PW91 predicts that InB2AlP4 (Amm2, no. 38) has a directionally averaged hole effective mass (harmonic mean) of 0.291 m0.
LDA gives a sheet of Sb2Te3 (Pnma) (2 layers) a directionally averaged hole effective mass (harmonic mean) of 0.593 m0.
GGA-PBEsol predicts that a sheet of Bi4Sb2S9 (remark: doubtful) has a directionally averaged hole effective mass (harmonic mean) of 1.123 m0.
WC gives zhangpeishanite (BaFCl) (remark: doubtful) a directionally averaged hole effective mass (harmonic mean) of 1.422 m0.
r²SCAN predicts that an isolated sheet of MoWO6 (Pm, no. 6) (2-layer stack) has a directionally averaged hole effective mass (harmonic mean) of 1.196 m0.
mBJ predicts that Sn2SiGeO8 (P1, no. 1) (remark: doubtful) has a directionally averaged hole effective mass (harmonic mean) of 3.711 m0.
GGA-PBEsol gives alpha-GaPO4 (remark: doubtful) a directionally averaged hole effective mass (harmonic mean) of 7.654 m0.
r²SCAN gives InGaSeTe (P3m1) a directionally averaged hole effective mass (harmonic mean) of 0.142 m0.
GGA-PBEsol predicts that CsRbTl2BrCl5 (Imm2) has a directionally averaged hole effective mass (harmonic mean) of 0.556 m0.
LDA gives an isolated sheet of InTe (R3m, no. 160) (2-layer stack) a directionally averaged hole effective mass (harmonic mean) of 1.062 m0.
rSCAN predicts that Bi2Ca4O (I4/mmm, no. 139) has a directionally averaged hole effective mass (harmonic mean) of 0.218 m0.
WC gives Ga2AlInO6 (Cm) a directionally averaged hole effective mass (harmonic mean) of 3.303 m0.
r²SCAN gives AlGa7SbP2As5 (Pm, no. 6) a directionally averaged hole effective mass (harmonic mean) of 0.177 m0.
LDA gives Mo3WTe2S6 (Pm, no. 6) a directionally averaged hole effective mass (harmonic mean) of 0.963 m0.
GGA-PBE gives an isolated sheet of ZrHf3SSe7 (Cm, no. 8) (1 layer thick) a directionally averaged hole effective mass (harmonic mean) of 0.183 m0.
rev-vdW-DF2 predicts that CoBr2Cl (Cmcm, no. 63) (remark: doubtful) has a directionally averaged hole effective mass (harmonic mean) of 3.288 m0.